Relaxed structures from a DFT study of In on Al's site at the As core of the 30° Shockley partial in AlAs (F-43m)

They can include metastable forms and reference structures, such as a clean host or a free molecule. Learned potentials proposed many of the starting structures, and made any amorphous part.

The defect in the dipole's cell (Al287As288In, charge +2), relaxed in r2SCAN:
576
Lattice="21.4726 -19.6914 0.9582 20.3661 19.6914 -0.876 0 0 16.0645" pbc="T T T"
As 12.513 9.42 -0.374
Al 14.849 10.23 -0.26
Al 28.767 10.232 -0.317
As 17.217 6.14 -0.203
As 24.183 6.131 -0.167
Al 19.54 6.95 -0.169
Al 26.488 6.956 -0.216
As 19.512 9.408 -0.189
As 26.462 9.406 -0.231
Al 21.832 10.222 -0.182
As 14.873 12.699 -0.242
As 21.832 12.681 -0.153
Al 17.209 13.508 -0.166
Al 24.145 13.497 -0.181
As 21.942 2.853 -0.081
Al 17.285 3.684 -0.133
Al 24.245 3.678 -0.097
As 17.27 15.971 -0.086
As 24.166 15.955 -0.11
Al 19.606 16.804 -0.059
Al 15.263 0.412 0.029
Al 22.074 0.399 0.045
Al 19.903 -2.873 0.173
Al 13.024 -2.951 0.268
Al 26.893 -2.879 0.253
As 29.336 -6.962 0.394
As 31.69 -3.621 0.405
Al 10.744 -6.312 0.46
Al 31.665 -6.113 0.488
As 10.779 -3.902 0.463
As 8.402 -7.02 0.588
Al 6.098 -2.902 0.706
Al 34.044 -2.828 0.81
As 6.123 -0.428 0.83
Al 3.89 0.445 0.937
As 41.255 -0.422 1.038
Al 38.958 0.414 1.093
As 34.178 -0.368 1.16
As 4.232 2.885 1.196
Al 6.594 3.684 1.266
As 6.652 6.145 1.37
Al 34.542 3.767 1.468
As 34.587 6.207 1.506
As 11.428 2.964 1.645
As 32.235 3.027 1.646
Al 8.995 6.935 1.554
Al 11.345 10.255 1.614
As 9.516 -0.656 1.738
As 13.718 6.164 1.71
Al 29.944 7.024 1.673
As 29.938 9.462 1.679
Al 13.777 3.71 1.781
As 20.705 6.131 1.849
As 27.658 6.15 1.784
Al 23.019 6.947 1.842
Al 16.048 6.966 1.791
As 16.026 9.424 1.761
As 22.989 9.403 1.824
Al 18.353 10.232 1.816
Al 25.301 10.217 1.786
As 18.365 12.692 1.844
As 25.291 12.669 1.811
As 18.458 2.859 1.899
As 25.414 2.858 1.916
Al 20.773 3.675 1.916
Al 27.705 3.696 1.863
Al 20.689 13.509 1.864
As 20.738 15.97 1.942
Al 23.058 16.803 1.925
As 30.074 -0.437 1.983
As 16.309 -0.416 2.109
As 23.25 -0.427 2.063
In 11.842 0.425 2.119
Al 18.614 0.407 2.065
Al 25.543 0.404 2.051
As 18.756 -16.819 2.189
Al 21.077 -15.986 2.155
As 21.143 -13.528 2.239
As 21.079 -3.695 2.189
Al 16.442 -2.873 2.216
Al 23.392 -2.881 2.198
Al 16.534 -12.683 2.3
Al 23.468 -12.71 2.25
As 23.49 -10.25 2.282
As 16.534 -10.233 2.328
Al 18.849 -9.42 2.284
Al 25.817 -9.439 2.328
As 18.824 -6.965 2.27
As 25.808 -6.977 2.303
Al 21.14 -6.151 2.255
As 14.142 -3.706 2.311
As 28.091 -3.7 2.291
Al 30.408 -2.85 2.334
Al 32.203 0.675 2.301
Al 14.184 -6.165 2.35
Al 28.134 -6.161 2.377
Al 9.549 -3.039 2.389
As 30.493 -10.278 2.472
Al 11.894 -9.444 2.463
As 11.882 -7 2.494
As 32.839 -6.954 2.523
Al 7.233 -6.218 2.61
Al 35.182 -6.166 2.716
As 7.24 -3.772 2.665
Al 7.463 0.411 2.724
As 35.24 -3.699 2.792
Al 37.595 -2.888 2.888
As 2.834 -0.425 2.959
Al 0.546 0.42 3.006
As 37.807 -0.431 3.08
Al 35.516 0.388 3.154
As 7.813 2.819 3.259
As 35.667 2.862 3.422
Al 33.434 7.009 3.534
Al 10.172 3.617 3.612
As 10.172 6.096 3.601
As 12.512 9.416 3.645
Al 31.137 3.837 3.689
As 31.105 6.263 3.668
Al 12.51 6.939 3.698
Al 28.776 10.25 3.703
As 14.941 2.854 3.832
As 28.89 2.863 3.85
As 17.212 6.134 3.815
As 24.19 6.136 3.849
Al 19.536 6.949 3.849
Al 26.495 6.965 3.796
As 19.513 9.409 3.828
As 26.469 9.417 3.785
Al 14.848 10.228 3.758
Al 21.834 10.227 3.835
As 14.87 12.695 3.775
Al 24.16 13.509 3.835
As 21.949 2.856 3.935
Al 17.274 3.675 3.887
Al 24.251 3.681 3.915
As 21.843 12.688 3.863
Al 17.204 13.505 3.854
As 17.261 15.967 3.936
As 24.211 15.973 3.907
Al 28.993 0.392 4.027
Al 19.594 16.8 3.962
As 19.804 -0.42 4.07
As 26.7 -0.425 4.083
Al 15.131 0.409 4.112
Al 22.099 0.403 4.062
As 22.221 -16.813 4.155
Al 17.608 -15.986 4.211
Al 24.553 -15.984 4.17
As 17.612 -3.697 4.22
As 24.575 -3.701 4.226
Al 19.917 -2.875 4.19
As 17.673 -13.526 4.289
As 24.627 -13.525 4.261
Al 19.99 -12.703 4.254
Al 26.96 -12.712 4.328
As 20.004 -10.244 4.288
As 26.995 -10.246 4.348
Al 15.381 -9.424 4.348
Al 22.325 -9.428 4.287
As 15.358 -6.975 4.342
As 22.308 -6.969 4.271
Al 17.666 -6.152 4.28
Al 24.63 -6.16 4.298
Al 12.974 -2.923 4.331
Al 26.891 -2.876 4.265
As 12.842 -0.48 4.348
As 13.072 -10.246 4.437
As 29.343 -6.952 4.405
As 31.705 -3.595 4.395
Al 29.328 -9.431 4.456
Al 10.688 -6.146 4.487
Al 31.671 -6.092 4.494
As 10.645 -3.657 4.497
As 8.394 -6.993 4.608
Al 6.17 -2.905 4.718
Al 34.085 -2.865 4.803
As 6.423 -0.438 4.813
Al 4.084 0.411 4.935
Al 32.291 0.674 4.901
As 41.221 -0.427 5.07
Al 38.939 0.417 5.12
As 34.43 -0.447 5.196
As 4.262 2.868 5.205
Al 6.611 3.673 5.264
As 6.66 6.139 5.376
Al 34.579 3.775 5.451
As 34.601 6.214 5.518
Al 8.997 6.942 5.571
Al 11.344 10.258 5.627
As 11.395 2.782 5.698
As 32.294 3.005 5.661
As 13.693 6.117 5.73
Al 29.945 7.025 5.688
As 29.938 9.462 5.699
Al 13.738 3.65 5.811
Al 27.71 3.695 5.836
As 27.659 6.15 5.796
Al 16.028 6.942 5.807
As 16.016 9.406 5.778
As 22.99 9.405 5.84
Al 18.346 10.222 5.832
Al 25.302 10.219 5.801
As 25.293 12.671 5.833
As 18.465 2.861 5.912
As 25.418 2.859 5.929
Al 20.777 3.679 5.929
As 20.708 6.134 5.864
Al 23.022 6.95 5.855
As 18.363 12.685 5.86
Al 20.688 13.507 5.878
Al 23.062 16.807 5.93
As 30.307 -0.359 6.03
As 20.741 15.969 5.953
As 16.361 -0.426 6.085
As 23.255 -0.424 6.094
Al 18.647 0.409 6.061
Al 25.55 0.406 6.072
As 18.752 -16.815 6.2
Al 21.073 -15.982 6.171
As 21.084 -3.693 6.212
Al 16.451 -2.882 6.22
Al 23.397 -2.879 6.216
As 21.143 -13.524 6.254
Al 16.545 -12.677 6.311
Al 23.467 -12.7 6.267
As 16.539 -10.228 6.348
As 23.494 -10.24 6.297
Al 18.853 -9.417 6.302
Al 25.822 -9.428 6.345
As 18.827 -6.962 6.292
As 25.821 -6.963 6.318
Al 21.143 -6.149 6.274
As 14.159 -3.737 6.31
As 28.125 -3.673 6.296
Al 30.447 -2.807 6.329
Al 11.662 0.395 6.33
Al 11.894 -9.448 6.443
As 11.885 -7.006 6.441
Al 14.195 -6.186 6.359
Al 28.149 -6.142 6.387
As 30.493 -10.273 6.488
As 32.837 -6.95 6.533
Al 7.235 -6.218 6.641
Al 9.54 -3.013 6.633
Al 35.183 -6.179 6.738
As 7.233 -3.772 6.72
As 35.241 -3.714 6.818
Al 37.594 -2.892 6.913
As 2.86 -0.417 6.912
Al 0.564 0.42 6.989
Al 7.366 0.438 6.953
As 37.816 -0.433 7.134
Al 35.556 0.449 7.176
As 9.539 -0.608 7.268
As 7.778 2.857 7.296
As 35.69 2.897 7.433
Al 33.436 7.023 7.537
Al 10.164 3.606 7.629
Al 31.116 3.793 7.648
As 10.171 6.086 7.609
As 31.121 6.227 7.674
Al 12.506 6.936 7.712
As 12.511 9.414 7.657
Al 28.768 10.234 7.722
As 14.966 2.855 7.846
As 17.215 6.14 7.83
Al 26.49 6.957 7.807
As 19.511 9.409 7.844
As 26.463 9.408 7.8
Al 14.848 10.222 7.777
As 14.874 12.69 7.796
As 28.867 2.893 7.86
Al 17.285 3.685 7.899
Al 24.248 3.681 7.925
As 24.185 6.134 7.865
Al 19.538 6.952 7.863
Al 21.831 10.224 7.85
As 21.833 12.682 7.88
Al 17.209 13.502 7.871
Al 24.147 13.499 7.852
As 24.169 15.957 7.925
Al 29.049 0.451 7.978
As 21.946 2.855 7.95
As 17.271 15.967 7.955
Al 19.608 16.802 7.98
As 19.782 -0.417 8.1
As 26.766 -0.417 8.083
Al 15.247 0.414 8.085
Al 22.086 0.402 8.084
As 22.227 -16.812 8.165
Al 17.636 -15.975 8.229
Al 24.561 -15.986 8.175
As 17.602 -3.693 8.242
As 24.594 -3.691 8.24
Al 19.911 -2.873 8.208
As 13.005 -0.468 8.195
As 17.682 -13.519 8.305
As 24.628 -13.527 8.268
Al 19.999 -12.697 8.272
Al 26.964 -12.722 8.338
As 20.012 -10.24 8.304
Al 22.332 -9.423 8.303
As 22.318 -6.964 8.286
Al 24.64 -6.152 8.311
Al 17.66 -6.149 8.299
Al 13.02 -2.931 8.324
Al 26.915 -2.873 8.27
As 26.995 -10.253 8.362
Al 15.374 -9.424 8.366
As 15.349 -6.974 8.368
As 29.338 -6.955 8.422
As 31.687 -3.612 8.409
As 13.054 -10.222 8.452
Al 29.326 -9.435 8.473
Al 10.745 -6.309 8.496
Al 31.667 -6.11 8.511
As 10.78 -3.899 8.503
As 8.403 -7.017 8.626
Al 6.102 -2.902 8.739
Al 34.05 -2.903 8.81
As 6.146 -0.429 8.875
Al 3.907 0.442 8.98
As 34.323 -0.431 9.132
As 41.267 -0.425 9.088
Al 38.976 0.417 9.145
As 4.234 2.885 9.23
Al 6.596 3.683 9.298
As 6.652 6.144 9.403
Al 34.607 3.784 9.461
As 34.595 6.216 9.525
Al 32.257 0.668 9.554
Al 8.998 6.928 9.586
Al 11.344 10.25 9.644
As 11.438 2.815 9.692
As 32.281 3.043 9.674
As 13.705 6.135 9.742
Al 29.952 7.008 9.697
As 29.943 9.448 9.714
As 9.593 -0.618 9.796
Al 13.762 3.675 9.818
As 27.659 6.156 9.812
Al 16.036 6.95 9.824
As 16.02 9.412 9.797
Al 25.302 10.221 9.816
As 25.297 12.675 9.844
As 18.458 2.86 9.93
As 25.413 2.859 9.941
Al 20.772 3.678 9.944
Al 27.695 3.707 9.86
As 20.704 6.133 9.88
Al 23.018 6.951 9.87
As 22.99 9.406 9.855
Al 18.348 10.224 9.85
As 18.363 12.686 9.88
Al 20.687 13.505 9.898
As 20.738 15.966 9.979
Al 23.059 16.801 9.96
As 16.316 -0.418 10.145
As 23.28 -0.423 10.094
As 30.195 -0.41 10.085
Al 11.784 0.402 10.101
Al 18.617 0.408 10.098
Al 25.577 0.408 10.07
As 18.764 -16.815 10.223
Al 21.085 -15.983 10.189
As 21.092 -3.693 10.222
Al 16.445 -2.875 10.249
Al 23.406 -2.878 10.228
As 21.146 -13.524 10.271
Al 16.548 -12.682 10.326
Al 23.471 -12.706 10.282
As 23.494 -10.244 10.314
Al 18.855 -9.419 10.315
As 18.832 -6.964 10.302
As 25.818 -6.966 10.335
Al 21.147 -6.149 10.287
As 14.147 -3.714 10.347
As 28.116 -3.68 10.319
As 16.54 -10.235 10.359
Al 25.821 -9.432 10.359
Al 14.187 -6.171 10.384
Al 28.145 -6.151 10.406
Al 9.564 -3.019 10.429
Al 30.451 -2.875 10.37
As 30.492 -10.283 10.503
Al 11.896 -9.449 10.492
As 11.883 -7.005 10.527
As 32.835 -6.956 10.552
Al 7.239 -6.207 10.643
As 7.253 -3.757 10.697
Al 35.179 -6.176 10.752
As 35.228 -3.701 10.831
Al 7.494 0.413 10.764
Al 37.586 -2.895 10.923
As 2.835 -0.426 10.996
As 37.762 -0.427 11.121
Al 0.548 0.42 11.051
Al 35.499 0.466 11.178
As 7.815 2.823 11.292
As 35.675 2.906 11.457
Al 10.186 3.588 11.632
As 10.179 6.073 11.622
Al 33.443 6.999 11.562
Al 31.086 3.796 11.708
As 31.119 6.223 11.694
Al 12.509 6.932 11.728
As 12.511 9.411 11.675
Al 28.776 10.248 11.731
As 17.21 6.131 11.847
Al 26.49 6.968 11.823
As 26.469 9.419 11.814
Al 14.845 10.227 11.793
As 14.865 12.698 11.814
As 14.943 2.853 11.866
As 28.843 2.893 11.883
Al 17.275 3.673 11.92
Al 24.245 3.685 11.94
As 24.187 6.138 11.878
Al 19.535 6.948 11.881
As 19.513 9.407 11.86
Al 21.833 10.225 11.867
As 21.844 12.686 11.896
Al 17.202 13.504 11.887
Al 24.162 13.508 11.867
As 24.215 15.972 11.939
As 21.946 2.857 11.962
As 17.253 15.97 11.971
Al 19.589 16.799 11.995
As 19.811 -0.423 12.093
As 26.731 -0.426 12.11
Al 15.088 0.405 12.115
Al 22.102 0.404 12.081
Al 28.997 0.457 12.067
As 22.222 -16.812 12.192
Al 17.635 -15.974 12.247
Al 24.554 -15.984 12.204
As 17.616 -3.701 12.25
Al 19.921 -2.877 12.219
As 12.749 -0.434 12.221
As 17.675 -13.519 12.324
As 24.625 -13.525 12.293
Al 19.995 -12.698 12.288
As 20.006 -10.24 12.321
Al 22.328 -9.425 12.319
As 22.312 -6.966 12.304
Al 17.669 -6.156 12.311
Al 24.636 -6.157 12.33
As 24.586 -3.696 12.258
Al 12.96 -2.889 12.336
Al 26.906 -2.882 12.298
Al 26.959 -12.713 12.359
As 26.992 -10.247 12.38
Al 15.382 -9.435 12.378
As 15.362 -6.987 12.37
As 29.336 -6.957 12.439
As 31.686 -3.623 12.446
As 13.071 -10.258 12.467
Al 29.325 -9.436 12.485
Al 10.691 -6.151 12.518
Al 31.667 -6.121 12.533
As 10.647 -3.663 12.531
As 8.395 -6.994 12.638
Al 6.172 -2.901 12.75
Al 34.048 -2.895 12.839
As 6.425 -0.435 12.841
Al 4.087 0.412 12.965
As 41.19 -0.426 13.102
As 34.298 -0.419 13.16
Al 38.903 0.421 13.164
As 4.262 2.868 13.237
Al 6.61 3.675 13.296
As 6.66 6.139 13.406
Al 34.597 3.781 13.507
As 34.591 6.215 13.559
Al 8.998 6.941 13.588
Al 32.246 0.67 13.706
As 11.392 2.787 13.731
As 32.268 3.048 13.713
Al 29.944 7.013 13.717
As 29.938 9.452 13.721
Al 11.345 10.254 13.659
Al 13.738 3.65 13.843
As 13.693 6.117 13.763
As 27.652 6.16 13.827
Al 16.028 6.941 13.84
As 16.017 9.406 13.81
Al 25.301 10.216 13.834
As 18.465 2.859 13.943
Al 27.677 3.713 13.894
As 20.708 6.132 13.895
Al 23.021 6.948 13.887
As 22.99 9.403 13.871
Al 18.346 10.221 13.864
As 18.363 12.684 13.89
As 25.292 12.668 13.865
Al 20.688 13.505 13.909
As 25.398 2.858 13.956
Al 20.777 3.677 13.96
As 20.74 15.967 13.982
Al 23.061 16.806 13.959
As 16.351 -0.425 14.081
As 23.241 -0.428 14.111
As 30.169 -0.421 14.112
Al 18.64 0.407 14.073
Al 25.53 0.406 14.092
As 18.746 -16.815 14.243
Al 21.071 -15.982 14.207
As 21.081 -3.695 14.243
Al 16.445 -2.881 14.243
Al 23.394 -2.882 14.247
As 21.139 -13.525 14.289
Al 23.464 -12.702 14.3
As 23.491 -10.242 14.331
Al 18.851 -9.419 14.335
As 18.824 -6.964 14.324
Al 21.141 -6.152 14.306
As 14.153 -3.736 14.309
As 28.108 -3.686 14.343
Al 11.649 0.384 14.29
Al 16.543 -12.68 14.35
As 16.535 -10.232 14.383
Al 25.819 -9.433 14.379
As 25.815 -6.969 14.353
Al 14.193 -6.186 14.376
Al 28.142 -6.157 14.428
Al 30.442 -2.883 14.409
As 30.493 -10.274 14.513
Al 11.895 -9.456 14.475
As 11.885 -7.014 14.471
As 32.836 -6.955 14.572
Al 7.233 -6.22 14.671
Al 9.533 -3.018 14.659
Al 35.175 -6.161 14.773
As 7.228 -3.775 14.751
As 35.217 -3.685 14.864
Al 37.577 -2.888 14.945
As 2.849 -0.417 14.933
Al 0.555 0.42 15.011
Al 7.36 0.438 14.98
As 37.728 -0.422 15.156
As 9.528 -0.615 15.278
Al 35.445 0.451 15.275
As 7.774 2.859 15.327
As 35.662 2.897 15.494
Al 10.15 3.639 15.64
As 10.167 6.111 15.631
Al 33.428 7.021 15.59
As 31.106 6.238 15.709
Al 12.508 6.945 15.742
Al 31.077 3.807 15.754
As 14.965 2.855 15.88
As 28.833 2.89 15.893
As 13.046 -0.51 16.09
As 19.768 -0.418 16.121
As 26.685 -0.427 16.107
Al 28.948 0.448 16.073
As 22.225 -16.814 16.197
Al 24.56 -15.986 16.207
Al 17.617 -15.979 16.271
As 17.672 -13.523 16.344
As 24.628 -13.528 16.3
Al 19.991 -12.702 16.307
As 20.005 -10.244 16.338
Al 22.326 -9.429 16.337
As 22.309 -6.971 16.32
Al 24.631 -6.16 16.347
Al 17.655 -6.148 16.33
As 17.593 -3.691 16.269
As 24.577 -3.701 16.273
Al 26.964 -12.724 16.369
As 26.993 -10.256 16.395
Al 15.369 -9.42 16.4
As 15.342 -6.968 16.394
As 13.05 -10.224 16.487
Al 29.326 -9.44 16.503
